cubic Zn3Mo3C [#227]; r²SCAN; formation energy -0.12 eV/atom
Zn4Se3S [R3m]; r²SCAN+rVV10; formation energy -0.85 eV/atom
tetragonal SnCdLi2Se4 [#121]; r²SCAN+rVV10; formation energy -0.91 eV/atom
SrSbSe2F [P4/nmm]; vdW-DF3-opt2; formation energy -1.79 eV/atom
tetragonal Nb5Si2As [#140]; r²SCAN; formation energy -0.71 eV/atom
trigonal SnAg2Ca3 [#164]; r²SCAN; formation energy -0.48 eV/atom
orthorhombic NiFeSi [#62], spin polarization neglected; r²SCAN; formation energy -0.19 eV/atom
monoclinic Al16Cu16PoSe16S15 [#5]; r²SCANh; formation energy -0.88 eV/atom